{"compound": "Hf3Pd12Hg", "space_group": "P4/mmm", "method": "DFT (r2SCAN)", "theoretical energy band gap [eV]": 0.00}